Calculated properties

MgCd3Ga5 (Fmm2), +3.6% shear strain between [100] and [001] | PBEsol | DOS near E_F (about ±0.2 eV) 0.360 states/eV per atom | E(ε) − E(0) 1.164 meV/atom | shear stress σ_s 0.592 GPa
Sn2GeSe6, sheet, -1% biaxial strain in its plane | r2SCAN | ionization potential (IP) 6.07 eV
In₃BiTe₂ (#139) | LAK | DOS near E_F (about ±0.2 eV) 0.395 states/eV per atom
SrLi₄Ge₃ (#123) | r2SCAN | E_f -0.34 eV per atom
Ta₃WAl₁₂ (#71), +1% biaxial strain in the (001) plane | r2SCAN | lattice parameter along the a axis 5.460 Å | b 8.520 Å | c-axis length 10.78 Å | theoretical density 6.955 g/cm^3 | avg. NN distance r_NN 2.691 Å | shortest Al–neighbor distance in the first coordination shell 2.674 Å
Zr6PtSn (Pm-3) | r2SCAN | mean atomic volume 21.1 Å³ per atom
Mg8Pt4Pd2ZnAu (P2/m) | PBEsol | E_f -0.67 eV per atom
Co2Pt7 (P-31m) | PBEsol | theoretical density 19.23 g/cm^3 | avg. NN distance r_NN 2.653 Å | lattice parameter along the a axis 4.721 Å | c-axis length 6.638 Å | mean distance d_avg of the 12 nearest atoms from the Co site 2.688 Å
ordered Mg₀.₅Zn₀.₅Te₀.₁₂₅S₀.₁₂₅Se₀.₇₅ (#8) | PBE0 | calculated smallest direct gap 3.018 eV
Ca₃CdZn₂N₂As₂ (#6) | HSE06 | E_f -0.67 eV per atom
CSi₄ (#44) | PET-OMAD-S (machine-learned potential) | Debye temperature (elastic) 656.0 K
Ba₄AgAuO₆ (#63), at 10 GPa | r2SCAN | maximum distance from O to its first-shell neighbors 2.097 Å | (V − V_0)/V_0 -9.891 %
AgCuAl₂S₄ (#121), at 5 GPa | LAK | calculated bandgap energy 2.49 eV
SrCa₂In₂As₄ (#1), Cm order | B3PW91 (remark: doubtful: it includes the strain energy of another functional's geometry) | total-energy difference E − E(ordered C2/m) 18.47 meV/atom
Si₆CSn₄Ge (#1), -1.5% biaxial strain in the (010) plane | LDA | mean atomic volume 21.0 Å³ per atom
GaAlTe₃ (#36) | MACE-MPA-0+D3(BJ) (machine-learned potential) | bulk modulus K 34 GPa
Na₂PdI₆ (#148) | HSE06+D3(BJ) | mean atomic volume 32.1 Å³ per atom
Pd2AlPb3 (Fmm2) | r2SCAN | Debye temperature (elastic) 173.0 K
TiAg₂Al (#225) | HISS | lowest zone-center optical phonon frequency (negative if imaginary) 118.0 cm-1
MgGa (#12), -0.8% uniaxial strain along [001] | r2SCAN | DOS near E_F (about ±0.2 eV) 0.338 states/eV per atom | Fermi velocity averaged over the Fermi surface 11.34 10⁵ m/s | E(ε) − E(0) 0.303 meV/atom | σ_uniaxial (tensile > 0) -0.699 GPa
Hf₂CAs (#194) | HSE06 | mean atomic volume 15.8 Å³ per atom
C₅H₆N₂O₅ (#2), +2.4% biaxial strain in the (001) plane | r²SCAN+D3(BJ) | calculated smallest direct gap 2.941 eV
ordered In₀.₂Al₀.₈As₀.₈Sb₀.₂ (#119), on the lattice of GaAl4As4Sb | r2SCAN | directional harmonic mean hole mass ⟨1/m_h*⟩⁻¹ 0.239 m_0 | Voigt–Reuss–Hill shear modulus 38.51 GPa | Hill-averaged Young's modulus 99.78 GPa | C11 142.1 GPa | C12 38.80 GPa
FeSnPb (#46) | PET-OMat-S (machine-learned potential) | mean atomic volume 20.9 Å³ per atom
KFeF₆ (#148) | PBEsol | lowest zone-center optical phonon frequency (negative if imaginary) 37.54 cm-1 | threshold energy for strong absorption (10 per micrometer) 2.174 eV | R at 589 nm 18.50 % | refractive index at 589 nm 2.453 | Im(ñ) at 589 nm 0.341 | refractive index at 193 nm 1.093
ordered Mg₀.₂₅Zn₀.₇₅O (#6), +1.5% uniaxial strain along [001] | PBEsol | mean atomic volume 11.9 Å³ per atom
CsPbSb (#186) | MACE-MPA-0 (machine-learned potential) (remark: without LO-TO splitting) | highest optical phonon frequency at Γ 118 cm-1
CuOI (#33) | rVV10 | E_f -0.49 eV per atom
PdO₂F₂ (#2), +1.6% biaxial strain in the (100) plane | r²SCAN+D3(BJ) | lattice parameter along the a axis 4.613 Å | b 5.488 Å | c-axis length 5.741 Å | theoretical density 4.677 g/cm^3 | avg. NN distance r_NN 1.714 Å | shortest O–neighbor distance in the first coordination shell 1.291 Å
Mo₄Ru₃Al (#47) | PBEsol | mean atomic volume 14.6 Å³ per atom
YPtSiGe (#38) | r2SCAN | E_f -0.95 eV per atom
Cu₂TiN₂ (#164) | RPA@r²SCAN | E_f -0.37 eV per atom